DFT results

* wurtzite GaN [P63mc], As on N's site next to Mn on Ga's site, charge -1, spin 5/2, about C3v symmetry, nucleus: Ga with 4 N at 1.95 to 1.96 Å, 4.64 Å from the atom with the most spin: PBEsol on HSE06 geometries quadrupole coupling eQVzz/h of ⁶⁹Ga 1.27 MHz, net spin on the atom (in its Voronoi cell) 0.016 electrons
* β-gallia, Au incorporated on the Ga sublattice (Au_Ga), charge +1, spin 1/2, on the Ga site with 6 O at a mean 2.00 Å, about C1 symmetry, nucleus: Ga with 6 O at 1.91 to 2.15 Å, 3.13 Å from the atom with the most spin: r²SCAN on HSE06 geometries quadrupole coupling eQVzz/h of ⁶⁹Ga 8.96 MHz, net spin on the atom (in its Voronoi cell) -0.001 electrons